1. pristine Co(0001), band of the in-plane vibration of H bonded to three Co (2 modes per cell) at the reacting site after the step aniline → NHPh* + H* (aniline dissociates at a bond to H), 0.8 nm² surface cell: rev-vdW-DF2 (remark: such values missed their lab check in r2SCAN+rVV10; the product may have lower forms) harmonic wavenumber (intensity-weighted mean) 854 cm-1
2. Mn at the Σ5 (001) twist boundary in face-centred cubic Cu, Cu substitutional site, 2.8 Å off the boundary plane, 1 solute/0.64 nm²: DFT-r2SCAN (remark: this method missed its lab check) segregation energy from a substitutional site in bulk Cu (negative if bound) -0.03 eV
3. bromine-passivated Ge(100)-2×1 surface with one bromine atom on each dimer atom, etch step (*Ge)2(*GeBr)GeBr + H2O(g) + H2O(g) → (*Ge)2(*GeBr)Ge(OH) + HBr(g) + H2O(g) (H2O replacing Br, with a second H2O as the proton's relay), cell area 1.28 nm²: transition-state theory on HSE06-D3(BJ)//r2SCAN+rVV10 (remark: r2SCAN+rVV10 missed its lab check on barriers; the products lie above the transition state; the saddle may be that of another motion) log10 of the rate constant of crossing the barrier in s⁻¹ (from the adsorbed state, 25 °C) -7.1, log10 of the rate constant of crossing the barrier in s⁻¹ (from the adsorbed state, 250 °C) 0.7, log10 of the rate constant of crossing the barrier in s⁻¹ (from the adsorbed state, 600 °C) 4.7
4. *N2H4 → *NH2NH + *H on N(CH3)2*-precovered Mo(110), 4.5 N(CH3)2* nm⁻², supercell area of 1.12 nm²: RPBE//rev-vdW-DF2 (remark: the layer rearranges into a higher form than its reference, and a lower one may exist; any barrier to entering the layer is left out) energy of the transition state relative to the gas-phase reactant 1.10 eV
5. a-In–Ga–Zn–O with cation ratio In:Ga:Zn = 4:1:1, Zn atom (bonded to 4 O; 3.94 Å from the defect) at an O vacancy (charge 0; the missing O was bonded to 2 In and 1 Ga; nearest metals Ga at 1.6 Å, In at 1.8 Å, In at 2.5 Å, In at 3.3 Å and In at 3.5 Å): HSE06 on r2SCAN geometries (remark: such values missed their lab check; a learned potential made the glass) quadrupole coupling C_Q of ⁶⁷Zn 8.8 MHz
6. oxygen interstitial close to the amorphous HfO2/amorphous InGa3Zn2O8 interface, 0.7 Å from interface 1 in a-HfO2, bonded to 2 O for q = +2 and to 2 Hf + 2 Zn for q = -2: DFT-HSE06 (remark: one site in one model) net spin moment (charge state +2) 0.00 μB, length of the O atom's shortest bond, to O (charge state +2) 1.402 Å, intrinsic atomic orbital (IAO) charge of the O atom (charge state +2) -0.01 e
7. HfO2 (Pca21), interstitial H next to interstitial O, charge -1, at a 3-fold site of O, C1 symmetry: HSE06 at r2SCAN's lattice distance H···O (to the nearest acceptor that the defect's H faces) 1.621 Å, bond length O-H (at the defect) 0.978 Å
8. Al3Ni2 (P-3m1), vacancy-mediated ruthenium diffusion, on the Al sublattice, in a pair with one Al vacancy: DFT-r2SCAN (remark: in the lowest pair an atom of Ni has filled the Al vacancy and left its own site empty) Bader charge of Ru (in the lowest state) -2.57 e, magnetic moment of Ru (in the lowest state) 0 μB, relaxation volume (in the lowest state) -1.6 Å³, shortest Ru-Al distance (in the lowest state) 2.50 Å, shortest Ru-Ni distance (in the lowest state) 2.56 Å
9. CH3CH2OH adsorbed on Rh(111) precovered with 1.9 (Cp) per nm², 1.57 nm² cell: optB88-vdW//rev-vdW-DF2 (remark: the same calculation in rev-vdW-DF2 missed its lab check on clean surfaces; the clean surface's cell may differ in width; it binds differently on the clean surface) change in adsorption energy from the clean surface (positive if weaker) 0.10 eV
10. the reaction SiHCl3* → SiHCl2* + Cl* on Si-terminated MnP-type RhSi(011) (axes b < a < c) precovered with 3.8 CH2CHCH2 per nm², 1.58 nm² cell: rev-vdW-DF2 (remark: this method missed its lab check on clean surfaces' barriers; the layer has a lower arrangement that the search missed; the layer rearranges into a higher form than its reference, and a lower one may exist; any barrier to entering the layer is left out; the saddle is mainly another motion than the bond's breaking; further bonds break past the saddle) energy of the transition state relative to the gas-phase reactant 0.09 eV
11. gaseous Se(NEt2)(OH), name: (diethylamido)(hydroxo)selenium: binary-encounter-Bethe (BEB) theory on G0W0 levels//ωB97X-D3(BJ) (remark: not checked against measurements) electron energy at the peak of the ionization cross section 73 eV
12. rearranged form of amorphous Si3N4 with NH2 and NH, one impact of a neutral 25 eV H atom, incident along the normal, on a line that passes 1.12 Å from N 4.2 Å below the top and 0.41 Å from Si 5.2 Å below the top, slab at 0 K, depths below the host's highest atom, negative above it: r2SCAN molecular dynamics (remark: one trajectory, not a mean; a learned potential made the glass) distance from the projectile to its nearest atom (at 0.1 fs) 2.87 Å, distance from the projectile to its nearest atom (at 1 fs) 2.49 Å, distance from the projectile to its nearest atom (at 2 fs) 2.22 Å, distance from the projectile to its nearest atom (at 2.9 fs) 2.12 Å, distance from the projectile to its nearest atom (at 3.8 fs) 2.20 Å, distance from the projectile to its nearest atom (at 4.7 fs) 2.24 Å
13. W (tungsten) (Im-3m), random substitution of tungsten by sulfur, mean over directions with stationary atoms, 3.0 defects for every 100 sites of the host lattice: r2SCAN + Kubo-Greenwood on PBEsol geometries (remark: spin-orbit coupling, which is left out, would probably raise it) residual resistivity 37.4 μΩ cm, residual resistivity per defect concentration 12 μΩ cm per % of sites
14. one Sb atom adsorbed on clean p(2×2)-reconstructed Si(100) with asymmetric dimers: r2SCAN+rVV10 (remark: may depend on the cell and k-mesh) distance to the nearest Si atom (at the easiest hop's saddle) 2.78 Å, height above the clean surface's outermost atom (at the easiest hop's saddle) 1.41 Å, Bader charge (at the easiest hop's saddle) 0.20 e, magnitude of its Hirshfeld spin moment (at the easiest hop's saddle) 0.00 μB
15. Cd (cadmium) (P6_3/mmc), (0001) cleavage, fracture between adjacent planes of atoms initially 2.90 Å apart: RPBE on rescaled r2SCAN geometries (remark: not checked against measurements) relaxed work of separation (both faces together, in the 1×1 cell) 0.273 J/m², rigid work of separation (both faces together, unrelaxed) 0.272 J/m², peak traction (in rigid separation, estimated at r2SCAN's peak opening) 2.03 GPa
16. Li2Sn5 (P4/mbm), cell and coordinates from the r²SCAN meta-GGA: LAK product ρλ of resistivity and mean free path (constant mean free path, along a) 10.9 ×10⁻¹⁶ Ω m², product ρλ of resistivity and mean free path (constant mean free path, along c) 10.5 ×10⁻¹⁶ Ω m², product ρλ of resistivity and mean free path (constant mean free path, from the conductivity's mean over directions) 10.7 ×10⁻¹⁶ Ω m²
17. aqueous wet-etch step in which NH3 breaks the Si-Cl bond of Si(SiH3)3-Cl (a cluster model for silicon previously etched with a halogen), 3 additional explicit water molecules, 1 M etchant, associative mechanism: r2SCAN-D4/SMD//B3LYP-D4 (remark: this method missed its lab check; no saddle was found, so a constrained structure stands in for it) Gibbs energy of the second transition state relative to the separated reactants (Si-Cl breaks, 25 °C) 42.4 kJ/mol
18. corundum (alumina), point defect Pt(i), spin magnetic moments of 1 and 0 μB in charge states +1 and 0, respectively: HISS (remark: one vibration describes it poorly; such barriers missed their lab check, and real ones can be far lower) Marcus capture barrier (hole capture at charge 0) 0.82 eV
19. a-In–Ga–Zn–O with cation ratio In:Ga:Zn = 3:1:1, O atom (bonded to 1 In, 1 Ga and 1 Zn; 2.48 Å from the defect) at an O vacancy holding one H (charge +1; as H on metal; the missing O was bonded to 2 In and 2 Zn; nearest metals Zn at 1.5 Å, In at 2.2 Å, In at 2.3 Å, Zn at 2.3 Å and Zn at 3.4 Å): LAK on r2SCAN geometries (remark: such values missed their lab check; a learned potential made the glass; the sign means little, as η is near 1) quadrupole coupling C_Q of ¹⁷O -2.81 MHz
20. Si0.5Ge0.5(100)-(2×1):H with one H per dimer atom, Cl atom (in Cl3Ti; bonded to Ti; one of 3 alike) of the adsorbed product of the step Si-H* + TiCl4 → Si-TiCl3* + HCl, at a coverage of 0.82/nm²: r2SCAN+rVV10 (remark: one random arrangement of the alloy; the product may have lower forms) bond length Cl-Ti 2.18 Å, height above the adsorbate-free surface's top heavy atom 3.3 Å
21. wurtzite gallium nitride, Ca(Ga)–Fe(Ga) complex, charge +1, spin 5/2, about Cs symmetry, nucleus: Ga with 4 N at 1.93 to 1.96 Å, 3.21 Å from the atom with the most spin, mean of 2 alike: DD-PBE0 on HSE06 geometries (remark: the ground state is unsure) quadrupole coupling eQVzz/h of ⁶⁹Ga 8.15 MHz, net spin on the atom (in its Voronoi cell) 0.013 electrons
22. zincite (zinc oxide), Si(Zn)–V(O) complex, spin magnetic moments of 1 and 0 μB in charge states +3 and +2, respectively: HISS (remark: one charge is never the lowest (negative U); the pair isn't bound at some charges; such values missed their lab check) emission width at 0 K (electron capture at charge +3) 0.35 eV, emission width at 0 K (hole capture at charge +2) 0.44 eV
23. C on Si's site with added H near the interface of pseudomorphic Si0.75Ge0.25 on Si(001), 3.4 Å into the Si0.75Ge0.25 from interface 1: DFT-HSE06 (remark: one site in one model) net spin moment (charge state -1) 0.00 μB
24. surface step TiI* + H* → Ti* + HI* on Ti5Si3(0001) terminated by both Si and Ti: optB88-vdW//rev-vdW-DF2 (remark: this method puts whole depositions too far uphill; the program warned about an electronic state) reaction energy (each species adsorbed separately) 3.09 eV